CaZrV$_{2}$O$_{8}$ in No. 119, Ho incorporated on the Ca sublattice | HSE06 (remark: further charges may be stable; 4f levels left out) | transition level above valence band (+1/0) 3.44 eV | transition level below conduction band (+1/0) 0.54 eV
RbMgCl3 in P63/mmc, (10-10) surface, ending in half a plane of Rb2Cl2 over 2 Cl, from the bulk band edges | HSE06 | ionization potential 7.41 eV
Ba2IrIn in Cm | r2SCAN+rVV10 | net spin moment (with spin-orbit coupling) 0.29 μB per formula unit
BaAl$_{4}$S$_{7}$ in No. 31, Mg incorporated on the Al sublattice, on the 4b lattice site at 0.25, 0.18, 0.42 | r2SCAN with HSE06 band edges (remark: further charges may be stable) | zero phonon line (electron capture at charge 0) 3.37 eV | relaxation energy (electron capture at charge 0) 0.80 eV | mean phonon energy (electron capture at charge 0) 34 meV | classical barrier to nonradiative capture (electron capture at charge 0) 2.08 eV | emission peak if radiative (electron capture at charge 0) 2.57 eV | emission width at 300 K (electron capture at charge 0) 0.51 eV
AgIn$_{0.75}$Ga$_{0.25}$Te$_{2}$ in No. 122, chemically disordered alloy | r2SCAN+rVV10 | formation energy -0.32 eV/atom
BaSbO$_{2}$Cl in No. 63, Sn incorporated on the Sb sublattice | HSE06 | transition level above valence band (+1/0) 0.91 eV | transition level below conduction band (+1/0) 3.07 eV | transition level above valence band (0/-1) 1.42 eV | transition level below conduction band (0/-1) 2.56 eV
RbBaTaS$_{4}$ in No. 62, (001) slab, Ba termination above 2 S, from the bulk band edges | HSE06 | ionization potential 5.34 eV
MoRuP in Pnma, (100) surface, ending in P over Ru | r2SCAN | work function 4.83 eV
orthorhombic disilicon dinitride oxide in No. 36, interstitial B (B$_\text{i}$) diffusion, q=-1 | r2SCAN | migration barrier (within the (0 0 1) plane) 3.39 eV | upper bound on the migration barrier (in all three dimensions) 3.63 eV
tungsten tetraboride in No. 194, (0001) slab, B termination above B and W | r2SCAN | outer atoms move out from slab middle (B) -0.14 Å
spinel CdSc$_{2}$Se$_{4}$, Mg incorporated on the Sc sublattice | r2SCAN+rVV10 with HSE06 band edges | transition level above valence band (0/-1) 0.04 eV | transition level below conduction band (0/-1) 1.31 eV
Zn3Se2S in Cc, Se on Zn's site, site 4a at 0.0 0.24 0.51, in the growth that favours it most | r2SCAN with HSE06 band edges (remark: further charges may be stable) | formation energy with Fermi level at valence band top (charge +2) 1.09 eV | formation energy with Fermi level at valence band top (charge +1) 1.29 eV | formation energy with Fermi level at valence band top (charge 0) 2.06 eV | formation energy with Fermi level at valence band top (charge -1) 4.02 eV | formation energy with Fermi level at valence band top (charge -2) 5.95 eV
Pb(OH)I in Pnma, O vacancy, in equilibrium with the phases into which the crystal would decompose | r2SCAN with HSE06 band edges | formation energy with Fermi level at valence band top (charge +2) -1.05 eV | formation energy with Fermi level at valence band top (charge 0) 1.49 eV | formation energy with Fermi level at valence band top (charge -1) 4.96 eV | formation energy with Fermi level at valence band top (charge -2) 8.21 eV
monoclinic HfO2 in P21/c, N on O's site next to Sc on Hf's site | PBE0 (remark: N_O–Sc_Hf(+3) has rearranged away from the named sites) | binding energy (positive if they attract) (N_O(+4) + Sc_Hf(-1) → N_O–Sc_Hf(+3)) 1.47 eV
SrTm2O4 in Pnma, (100) surface, ending in half a plane of Sr over O, O, Tm2O, O, O, Tm2O, O, O, 2 Sr and O | r2SCAN (remark: 4f levels left out) | empty surface states below conduction bottom 1.41 eV | tensile surface stress averaged over directions -0.5 N/m
europium dicarbide in No. 139, (101) slab, a half layer of Eu termination above C | r2SCAN | work function 2.31 eV